We ran r²SCAN+rVV10 on the etch step (*Si)3SiCl + Cl2(g) → (*Si)2SiCl2 + *SiCl (Cl2 breaking the Si-Si back bond) on Si(111) with one Cl on each top Si atom (1.15 nm² supercell) (remark: not checked against measurements) and found that its adsorption energy before reaction (negative if bound) is -0.17 eV.

We ran HSE06-D3(BJ)//r²SCAN+rVV10 on the etch step (*O)3Sn(OH) + HCl(g) → (*O)3SnCl + H2O(g) (HCl replacing OH; Sn in place of the reacting Si atom) on α-cristobalite SiO2(101) with 4.9 single silanols per nm² (1.63 nm² cell) (remark: not checked against measurements) and found that its adsorption energy before reaction (negative if bound) is -0.41 eV, its reaction energy (from the separated reactants to the separated products) is -0.61 eV, its reaction energy (from the separated reactants to the adsorbed products, before desorption) is -1.20 eV and its desorption energy of the gaseous product is 0.59 eV.